Calculated properties

Crystal & Symmetry & System & Method & Remark & ΔE$_{sub}$ [eV] \\
\hline
Ge4Si3 & Cm & Ga substituting for Ge (site 4 of 8), 1 in 24 & PBE & - & 0.36 \\
trigonal hafnium vanadium sulfide (HfVS$_{4}$) & P$\bar{3}$m1, no. 164 & Nb atom occupying a Hf lattice site (Nb$_\text{Hf}$), 1 in 4 & PBE+D3(BJ) & - & 1.45 \\
monoclinic tantalum niobium oxide (TaNbO$_{5}$) & Pm, no. 6 & H atom occupying an O lattice site (H$_\text{O}$) (next to 2 Ta), 1 in 20 & r2SCAN & - & 4.13 \\
tetragonal iron (Fe) & I4/mmm, no. 139 & substitutional Pt impurity (Pt$_\text{Fe}$), 1 in 32 & MACE-MPA-0 (machine-learned potential) & doubtful & -0.27 \\
tetragonal ordered Mg$_{0.6}$Zn$_{0.4}$O & I4/mmm, no. 139 & In atom occupying a Mg lattice site (In$_\text{Mg}$) (site 1 of 2), 1 in 15 & PBEsol & - & 4.54 \\
zinc-blende ZnS & F-43m & As substituting for S, 1 in 16 & r2SCAN & - & 2.82 \\
rhombohedral scandium zinc aluminum oxide (ScZnAlO$_{4}$) & R3m, no. 160 & Si atom occupying an Al lattice site (Si$_\text{Al}$), 1 in 4 & MACE-MPA-0 (machine-learned potential) & - & 1.85 \\
C15b ZrNi$_{5}$ & - & Y atom occupying a Zr lattice site (Y$_\text{Zr}$), 1 in 4 & PBE & - & 0.72 \\